Computed values

amorphous-phase SiO<sub>2</sub>, over an ensemble of 5 cells of 108 atoms / PBE0-D3(BJ) on r2SCAN+rVV10 geometries (remark: a learned potential made the glass) / calculated E<sub>g</sub> at Γ (median, tail states counted) 8.24 eV
Si<sub>32</sub>P<sub>4</sub>O<sub>74</sub> model of phosphosilicate glass with one phosphorus atom per eight silicon atoms, over an ensemble of 5 cells of 110 atoms / rev-vdW-DF2 on r2SCAN+rVV10 geometries (remark: the glass is a bond-switching model) / calculated E<sub>g</sub> at Γ (median, tail states counted) 5.05 eV
methylated silica glass (SiCOH) with three Si atoms for every two methyl groups (simulation cell Si<sub>27</sub>C<sub>18</sub>O<sub>45</sub>H<sub>54</sub>), over an ensemble of 5 cells of 144 atoms / r2SCAN+rVV10 (remark: the glass is a bond-switching model) / calculated E<sub>g</sub> at Γ (median, tail states counted) 6.12 eV
amorphous-phase Al<sub>3</sub>O<sub>3</sub>N, over an ensemble of 5 cells of 112 atoms / r2SCAN on r2SCAN+rVV10 geometries (remark: a learned potential made the glass) / calculated E<sub>g</sub> at Γ (median, tail states counted) 3.71 eV
amorphous-phase Sc<sub>2</sub>O<sub>3</sub>, over an ensemble of 5 cells of 105 atoms / rev-vdW-DF2 on r2SCAN+rVV10 geometries (remark: a learned potential made the glass) / calculated E<sub>g</sub> at Γ (median, tail states counted) 3.73 eV